Calculated properties

With CCSD(T)//ωB97X-D3(BJ), we obtain for the gas-phase ion-pair formation e⁻ + CoCp(N2) → CoCp⁻ + N2⁺ + e⁻ (remark: not checked against measurements; some of this molecule's thresholds have a large triples correction; a structure keeps a stray imaginary mode) a reaction threshold energy from thermochemistry at 0 K of 15.84 eV. With DFT (PBEsol), we obtain for a single Mn adatom at an A step (with a square microfacet) of Ti(0001) (remark: the same calculation in r2SCAN+rVV10 missed its lab check on barriers; the adatom is metastable, as it's lower once it enters or rearranges the surface; it may sink or react before it hops; functionals disagree on its spin) a diffusion barrier for hops on the terrace above the step of 0.095 eV, an energy barrier for an adatom at the upper step edge to hop down to the lower terrace of 0.215 eV, an additional step-edge barrier for hopping down, taken as descent saddle energy minus terrace saddle energy of -0.113 eV, a descent saddle-point energy for the exchange mechanism, relative to the upper-edge adsorption site of 0.215 eV and an EES (exchange), descent saddle relative to terrace saddle of -0.113 eV. Calculations on an O atom (bonded to 2 In and 1 Zn; 3.43 Å from the defect) at an O vacancy (charge 0; the missing O was bonded to 2 In and 2 Zn; nearest metals Zn at 1.6 Å, In at 1.9 Å, In at 2.4 Å, Zn at 2.6 Å and Ga at 3.3 Å) in amorphous In-Ga-Zn oxide (In:Ga:Zn = 1:1:2) with LAK on r²SCAN geometries (remark: such values missed their lab check; a learned potential made the glass) yield a ¹⁷O quadrupolar coupling constant C_Q of 3.67 MHz. With HSE06-D3(BJ)//r²SCAN+rVV10, we obtain for the etch step (*Ge)SiHCl2 + H(g) → *Ge• + SiH2Cl2(g) (H• breaking the last Si-Ge back bond, from the Si side) on Ge(111) with every top Ge atom bearing a single H (cell area 1.25 nm²) (remark: this method missed its lab check on barriers; any barrier to the etchant's arrival is left out; its electronic state is in doubt; semilocal DFT tends to lower or remove radicals' barriers; the saddle covers only a later part of the step; the saddle covers only part of the step) a backward barrier from the adsorbed product state of 0.47 eV.